According to r²SCAN+rVV10, the band of the rock of NH2 bonded to Si (mixed with the motion of the slab's own bonds; 7 modes per cell) at the reacting site before the step N-H* + HfCl4 → N-HfCl3* + HCl on α-cristobalite SiO2(101) surface with 4.9 NH2/nm² (computational cell 1.6 nm² in area) (remark: such values missed their lab check in r2SCAN+rVV10; one of several forms of this termination) has a lowest harmonic frequency in the band of 913 cm⁻¹ and an upper end of the band's harmonic frequency range of 923 cm⁻¹.